Computed values

Within r²SCAN, Mg3PN (space group Pm-3m) is found to have a compression modulus of 100 GPa. CoPd3Se4 (space group P42/m) was studied in r²SCAN, where its compression modulus equals 99 GPa. Within r²SCAN, Mn3BeB16 (space group P2/m) is found to have a compression modulus of 260 GPa. Ti24W32C39 (space group R3m) was studied in r²SCAN, where its compression modulus equals 303 GPa. Co2Pd2GaAs (space group Amm2) was studied in r²SCAN, where its compression modulus equals 150 GPa. WFe3P2 (space group Pmn21) was studied in r²SCAN, where its compression modulus equals 231 GPa. MnGeO4 (space group Pmn21) was studied in r2SCAN+U, where its compression modulus equals 251 GPa. Within r²SCAN, Li2BeC3 (space group Pmma) is found to have a compression modulus of 133 GPa. Within r2SCAN+U, CuCo2O4 (space group P-1) is found to have a compression modulus of 169 GPa. TiV5GaSb (space group Pmm2) was studied in r²SCAN, where its compression modulus equals 120 GPa. Ni2Fe10O15(SeO3)2 (space group R32) was studied in r2SCAN+U+rVV10, where its compression modulus equals 94 GPa. TlBiSnO6 (space group P312) was studied in r²SCAN, where its compression modulus equals 134 GPa.